Computed values

Zr6GaN in R-3 | HSE06 | density of states within about 0.2 eV of the Fermi energy 0.587 states/eV per atom
CrB-type VB | LDA | density of states within about 0.2 eV of the Fermi energy 0.311 states/eV per atom | mean Fermi speed 3.985 10⁵ m/s
LaMg5 in F-43m | BEEF-vdW | density of states within about 0.2 eV of the Fermi energy 0.587 states/eV per atom
ordered Y2S0.5Te2.5 in C2/m | PBEsol | density of states within about 0.2 eV of the Fermi energy 0.198 states/eV per atom | polycrystalline shear modulus in the Voigt-Reuss-Hill approximation 19.82 GPa | VRH-averaged elastic modulus E 49.95 GPa | Hill-averaged Poisson ratio 0.260 | polycrystalline longitudinal sound velocity 3.340 km s⁻¹ | transverse sound velocity vt of the polycrystalline aggregate 1.902 km s⁻¹
Ti2PdNiSi4 in Pm, -1.2% uniaxial strain along [010] | HSE06 | density of states within about 0.2 eV of the Fermi energy 0.243 states/eV per atom
SrAg2Pb2 in P4/nmm | PBEsol (remark: doubtful) | density of states within about 0.2 eV of the Fermi energy 0.515 states/eV per atom
La3RhPd2Ga3 in P-62m | LAK | density of states within about 0.2 eV of the Fermi energy 0.518 states/eV per atom
Hf4Se in Pm-3m | WC | density of states within about 0.2 eV of the Fermi energy 0.719 states/eV per atom
Sc4In3Te in Cmmm, keeping the Sc4Bi3Te lattice | TM | density of states within about 0.2 eV of the Fermi energy 0.800 states/eV per atom
ordered Zr0.75Ti0.25As in P3m1 | PBEsol | density of states within about 0.2 eV of the Fermi energy 0.335 states/eV per atom | polycrystalline shear modulus in the Voigt-Reuss-Hill approximation 72.05 GPa | VRH-averaged elastic modulus E 182.3 GPa | c11 188.1 GPa | c12 89.26 GPa | c13 99.85 GPa
Ni2Ag2Sn3 in Amm2 | HSE03 | density of states within about 0.2 eV of the Fermi energy 0.425 states/eV per atom
BaCoRh4P2 in Immm | r2SCAN | density of states within about 0.2 eV of the Fermi energy 0.465 states/eV per atom
VWTa2C4 in R-3m | vdW-DF3-opt2 | density of states within about 0.2 eV of the Fermi energy 0.369 states/eV per atom
CsReCl6 in R-3m, external pressure of 3 GPa | PBEsol+SOC | density of states within about 0.2 eV of the Fermi energy 0.532 states/eV per atom | largest local magnetic moment (spin contribution) 1.339 Bohr magnetons | highest atom-resolved orbital moment mL in absolute value 0.211 Bohr magnetons
Ba2Au4Zn3Ga in P-4m2, biaxial ε∥ = +4.5%, (001) plane | HSE06 | density of states within about 0.2 eV of the Fermi energy 0.267 states/eV per atom
Hf2OCl5 in I4/mmm | r2SCAN | density of states within about 0.2 eV of the Fermi energy 0.315 states/eV per atom
Zr2As2Te in Immm | PBEsol | density of states within about 0.2 eV of the Fermi energy 0.222 states/eV per atom
Lu2O2Cl5 in Cmmm | PBEsol | density of states within about 0.2 eV of the Fermi energy 1.532 states/eV per atom
VCd3 in Pm-3m | AM05 (remark: not the ground state) | density of states within about 0.2 eV of the Fermi energy 1.023 states/eV per atom | mean Fermi speed 2.940 10⁵ m/s | spin polarisation in the vicinity of the Fermi level 26.81 % | largest local magnetic moment (spin contribution) 2.481 Bohr magnetons
Ca2Pt2Al in Immm, +1.5% uniaxial strain parallel to [001] | r2SCAN | density of states within about 0.2 eV of the Fermi energy 0.380 states/eV per atom | energy relative to the unstrained structure 1.338 meV atom⁻¹ | uniaxial stress σ (positive in tension) 1.316 GPa
PtGe in P6_3/mmc, keeping the ZrGe lattice | TM | density of states within about 0.2 eV of the Fermi energy 0.486 states/eV per atom
PdNiGe2 in P2_1/m, external pressure of 3 GPa | HSE06 | density of states within about 0.2 eV of the Fermi energy 0.259 states/eV per atom
B2 UAs | r2SCAN+SOC | density of states within about 0.2 eV of the Fermi energy 0.899 states/eV per atom | largest local magnetic moment (spin contribution) 2.659 Bohr magnetons | highest atom-resolved orbital moment mL in absolute value 1.234 Bohr magnetons; vs lab value: UAs (phase not stated): ordered moment 1.93 μB (for U, 78 K, neutron diffraction)
TiTa7 in P4/mmm, on the lattice of TiW7 | PBEsol | density of states within about 0.2 eV of the Fermi energy 1.364 states/eV per atom
Y2TaNbSn2 in P-4m2 | SCAN | density of states within about 0.2 eV of the Fermi energy 0.988 states/eV per atom
NbFe3 in Pm-3m, keeping the VFe3 lattice | r2SCAN | density of states within about 0.2 eV of the Fermi energy 0.861 states/eV per atom | mean Fermi speed 2.589 10⁵ m/s | spin polarisation in the vicinity of the Fermi level -93.10 % | largest local magnetic moment (spin contribution) 1.992 Bohr magnetons
kotulskite (PdTe) in P63/mmc | PBEsol | density of states within about 0.2 eV of the Fermi energy 0.474 states/eV per atom | mean Fermi speed 6.016 10⁵ m/s
Mn4NiIr3 in I4/mmm | LDA | density of states within about 0.2 eV of the Fermi energy 1.085 states/eV per atom | spin polarisation in the vicinity of the Fermi level 11.02 % | largest local magnetic moment (spin contribution) 3.084 Bohr magnetons | E_MCA (positive: easy axis, negative: easy plane) 0.023 meV atom⁻¹ | MCA energy density (+ easy axis, − easy plane) 0.291 MJ/m³ | orbital contribution to the magnetic moment of the most magnetic element 0.084 Bohr magnetons
MnFe3PdNi5 in Pmm2 | BEEF-vdW | density of states within about 0.2 eV of the Fermi energy 0.782 states/eV per atom | spin polarisation in the vicinity of the Fermi level -58.98 % | largest local magnetic moment (spin contribution) 3.442 Bohr magnetons
NbS in P-6m2, biaxial ε∥ = +2%, (10-10) plane | BEEF-vdW | density of states within about 0.2 eV of the Fermi energy 0.683 states/eV per atom | mean Fermi speed 5.356 10⁵ m/s | energy relative to the unstrained structure 12.61 meV atom⁻¹ | half-trace of the in-plane stress tensor (compression negative) 6.380 GPa
Zn3Bi2 in P-3m1 | LDA | density of states within about 0.2 eV of the Fermi energy 0.353 states/eV per atom
InYSe2 in C2/c | HSE06 | density of states within about 0.2 eV of the Fermi energy 0.217 states/eV per atom